Simulation summary

single Ag atom on freestanding single-vacancy (SV) graphene, one C atom removed / HSE06+rVV10 on r2SCAN+rVV10 geometries (remark: the same calculation in r2SCAN+rVV10 missed its lab check) / binding energy at the most stable site, relative to the free atom (positive = bound) 1.82 eV / saddle-point energy for passing through, measured from the free-atom limit 1.22 eV / most favorable site energy, adatom on the perfect sheet as reference -1.65 eV / saddle-point energy for permeation through the sheet, relative to an adatom on the pristine sheet 1.40 eV
reaction SiH3Cl* → SiH2Cl* + H* on Si-terminated ZrSi2(021) (axes c < a < b) / r2SCAN+rVV10//rev-vdW-DF2 (remark: the same calculation in rev-vdW-DF2 missed its lab check; DFT didn't follow the whole path) / activation energy from the adsorbed reactant 0.30 eV / transition-state energy relative to the gas-phase reactant -0.20 eV
titanium-doped ZrO2 in the polar Pca2_1 phase, Ti on 6.25% of cation sites, +3% biaxial strain relative to the polar phase's (001) plane, lowest-energy orientation for this phase, one Zr30Ti2O64 SQS cell / r2SCAN+rVV10 / V/N_cation 34.94 Å³ / mean in-plane stress (tensile positive) 7.4 GPa
(111)-oriented bixbyite-phase In2O3 with HF adsorbed on its previously bare surface at an areal density of 10.1 nm⁻², surface area of 1.78 nm² per cell / r2SCAN+rVV10 (remark: a rebuilt layer, which a real surface needn't reach; from a provisional projection) / mean pre-modification ICOHP of the unbroken back bonds to In for a lifted surface O atom that binds 2 added H -4.21 eV / average ICOHP(O–In) after modification over the back bonds that remain intact for a lifted surface O bound to 2 added H -3.46 eV
amorphous In-Ga-Zn oxide (In:Ga:Zn = 2:1:3), O atom (bonded to 3 In and 1 Zn; 2.76 Å from the defect) at an O vacancy (charge 0; the missing O was bonded to 2 In and 1 Zn; nearest metals Zn at 1.7 Å, In at 1.9 Å, In at 2.1 Å, In at 3.3 Å and Zn at 3.5 Å) / r2SCAN (remark: not checked against measurements; a learned potential made the glass; it may ionize in a larger cell; with the core hole its sign may differ) / initial-state O 1s core-level binding energy shift relative to the O average in the defect-free film 0.00 eV / defect-induced initial-state shift in the O 1s binding energy of the same atom 0.19 eV
hexagonal wurtzite Al0.67Sc0.33N with a cation-site Mg fraction of 8.33% and an anion-site O fraction of 8.33%, fully relaxed, one Al28Sc16Mg4N44O4 SQS, uniform switching through the layered hexagonal (P6_3/mmc) structure / PBEsol / Ps = ΔP/2 along the c axis 97.2 μC/cm2
c-boron nitride, Ta at an interstitial site / DD-RSH-CAM (remark: the guest may have taken a host atom's site) / Ta–N nearest-neighbour bond length for charge +5 1.82 angstrom / Ta–N nearest-neighbour bond length for charge +4 1.83 angstrom / Ta–N nearest-neighbour bond length for charge +1 1.83 angstrom
dissociative electron attachment to gas-phase SiF2(SH) yielding F⁻ and SiF(SH) / ωB97M-V//ωB97X-D3(BJ) (remark: not checked against measurements) / thermochemical onset at 0 K 1.12 eV
clean GaN(0001)-(2×2) surface with Ga adatoms, neutral As atom on N's site, A = 1.05 nm² per surface cell / HSE06-D3(BJ)//r2SCAN+rVV10 (remark: r2SCAN+rVV10 missed its lab check) / segregation energy from the sixth atomic layer to the second atomic layer, negative if favourable -1.70 eV
gas-phase dissociative electron attachment e⁻ + Al(MeCp)Me → Al(MeCp) + CH3⁻ / PBE0-D3(BJ)//ωB97X-D3(BJ) (remark: not checked against measurements) / thermochemical onset at 0 K 1.21 eV
O vacancy in amorphous In–Ga–O with a cation ratio In:Ga of 1:2, model 4 (180 atoms/cell) / DD-PBE0 (remark: a learned potential made the glass; not checked against measurements; corrected for the glass's own relaxation) / Ec − E(+2/0), lowest-energy site for each charge state 0.27 eV
parallel bilayer of SnS2 on GaSe in AbbA AbC stacking, stacking written from the bottom layer up, anion sites capitalized, lattice mismatch fully accommodated by strain / optB86b-vdW (remark: not checked against measurements) / ΔV (top vacuum − bottom vacuum) -48.1 mV